DFT results

We ran r2SCAN on MnMoP (Pnma, No. 62) and found that its antiferromagnetic-to-paramagnetic transition temperature is 391 K, its mean-field ordering temperature is 525 K, its Curie–Weiss temperature is -133 K, its total magnon bandwidth W$_{mag}$ is 222 meV and its maximum spin wave speed c$_{max}$ is 52 km/s. We ran r2SCAN on Ba3Ta6Si4O26 (P-62m) (at 600 K) and found that its percentage contribution of four-phonon processes to the scattering of heat-carrying phonons is 17 and its percent of lattice heat conduction due to interband phonon tunneling is 45. When In$_{7}$AuBa$_{2}$ (P-4m2, No. 115) is calculated with r2SCAN, the principal EFG component V$_{zz}$ at the Au site is -9.23 ×10²¹ V/m² and the EFG asymmetry parameter η at the Au site is 0.00. We ran r2SCAN on a-SiO$_{2}$/predominantly crystalline HfO$_{2}$ with an oxide dipole layer of Al (remark: a learned potential made the glass) and found that its threshold voltage shift is 0.183 V. We ran r2SCAN+U on DyNiSO$_{7}$H$_{3}$ (Pnma, No. 62) (absolute temperature 300 K) and found that its κ$_{lat}$ (c axis) is 1.1 W m⁻¹ K⁻¹. When LaNiRh4Sn2 (R-3m) is calculated with r2SCAN + SOC, the magnetocrystalline anisotropy K is -0.17 MJ/m³ and the magnetocrystalline anisotropy energy is -0.15 meV per magnetic atom. We ran r2SCAN with HSE06 band edges on a Nb substitutional on Ti (Nb$_{Ti}$) in orthorhombic TiCaO$_{3}$ (optimal growth conditions for forming the defect) (remark: further charges may be stable; By its imaginary polar vibration the perfect crystal would distort at 0 K, and these numbers are for the undistorted form) and found that its defect formation energy at the valence band maximum (q = +1) is -3.75 eV and its defect formation energy at the valence band maximum (q = 0) is 0.17 eV. We ran r2SCAN+U on FeGa$_{2}$P$_{3}$O$_{12}$ (C2, No. 5) (absolute temperature 300 K) and found that its percentage contribution of four-phonon processes to the scattering of heat-carrying phonons is 7 and its percent of lattice heat conduction due to interband phonon tunneling is 8. We ran r2SCAN+rVV10 on NaBaAuSnS4 (I-4) and found that its principal EFG component V$_{zz}$ at the Au site is 31.1 ×10²¹ V/m², its EFG asymmetry parameter η at the Au site is 0.00, its magnitude of C$_{Q}$(Au) is 411 MHz and its highest ν$_{NQR}$(Au) is 206 MHz. When Gd$_{2}$ZnS$_{2}$O$_{14}$Te$_{2}$ (P-1, No. 2) (absolute temperature 300 K) is calculated with r2SCAN, the grain-interior phonon thermal conductivity parallel to a at 100 nm grain size is 2.0 W m⁻¹ K⁻¹, the b-axis κ$_{ph}$ within one 100 nm crystallite is 1.4 W m⁻¹ K⁻¹ and the c-axis lattice thermal conductivity of a single 100 nm grain is 1.4 W m⁻¹ K⁻¹. We ran r2SCAN+rVV10 with HSE06 band edges on PbSe(110)/cubic C(110) (remark: this method missed its lab check) and found that its conduction band lineup (film measured from the substrate) is -3.86 eV. When MgSrBaP$_{2}$ (Cmc2$_{1}$, No. 36) is calculated with r2SCAN + SOC, the n$_{i}$ at 600 K is 1.4e+14 per cm³. When IrCoV (P6$_{3}$/mmc, No. 194) is calculated with r2SCAN + SOC, the magnetocrystalline anisotropy K is 16.6 MJ/m³ and the magnetocrystalline anisotropy energy is 1.9 meV per magnetic atom. When amorphous Sb$_{18}$S$_{82}$ is calculated with HSE06 (remark: a learned potential made the glass; the network and its density may be an artifact of the potential), the calculated band gap (tail states excluded) is 2.712 eV. We ran r2SCAN on the amorphous Ti$_{0.8}$Hf$_{0.2}$O$_{2}$/GaN heterojunction (remark: a learned potential made the glass) and found that its gate insulator density ρ$_{ins}$ is 4.379 g/cc and its electronic dielectric constant of the gate insulator is 4.513. When CeAlH6 (R-3) is calculated with r2SCAN, the magnetization M is 0.12 μB per atom. When a Sb vacancy (V$_{Sb}$) in Sb$_{2}$Te$_{3}$ (C2/m, No. 12) (Wyckoff position 4i (0.02, 0, 0.29)) is calculated with HSE06, the (+1/−1) transition level above the valence band is 0.27 eV, the (+1/−1) transition level below the conduction band is 0.25 eV, the (−1/−3) transition level above the valence band is 0.28 eV and the (−1/−3) transition level below the conduction band is 0.24 eV. When the 193Ir Mössbauer parameters of GaIrCoZr (F-43m, No. 216) is calculated with r2SCAN, the electric quadrupole splitting at the iridium nucleus is -0.14 mm/s, the principal EFG component V$_{zz}$ at the Ir site is -0.92 ×10²¹ V/m² and the EFG asymmetry parameter η at the Ir site is 0.00. When the 193Ir Mössbauer spectrum of Sc6IrGa5 (Cmmm) is calculated with r2SCAN, the electric quadrupole splitting at the iridium nucleus is 0.84 mm/s, the principal EFG component V$_{zz}$ at the Ir site is 4.98 ×10²¹ V/m² and the EFG asymmetry parameter η at the Ir site is 0.75. We ran r2SCAN on Ga3PSe3 (Pmn21) and found that its rms displacement of Ga along the a axis at 298 K is 0.100 angstrom, its square root of the b-axis mean-square displacement of Ga at 298 K is 0.098 angstrom, its rms displacement of Ga along c at 298 K is 0.102 angstrom, its rms displacement of P along the a axis at 298 K is 0.086 angstrom, its square root of the b-axis mean-square displacement of P at 298 K is 0.090 angstrom and its rms displacement of P along c at 298 K is 0.088 angstrom. We ran r2SCAN on Nb$_{2}$O$_{5}$ (P2$_{1}$2$_{1}$2$_{1}$, No. 19) and found that its rms vibrational amplitude of niobium along a single axis at T = 0 K is 0.035 angstrom and its rms vibrational amplitude of oxygen along a single axis at T = 0 K is 0.060 angstrom. When Mn$_{2}$YB$_{2}$ (C2/c, No. 15) is calculated with r2SCAN + SOC, the m$_{orb}$(Mn) for M ∥ b is 0.013 μ_B and the Mn orbital moment for magnetization along [1 0 −0.47] is 0.010 μ_B. When amorphous Sb15Te85 is calculated with r2SCAN with HSE06's shift, the calculated Tauc band gap is 0.709 eV and the n(1550 nm) is 4.721. When positive charge carriers (holes) in monoclinic Bi$_{2}$Te$_{4}$O$_{11}$ is calculated with r2SCAN + SOC (remark: The holes are so heavy that they may hop rather than move in bands, which the calculation assumes), the maximum PF/τ at 300 K is 4.8 ×10¹⁰ W/(m K² s), the maximum PF/τ at 600 K is 6.3 ×10¹⁰ W/(m K² s) and the maximum PF/τ at 900 K is 7.1 ×10¹⁰ W/(m K² s).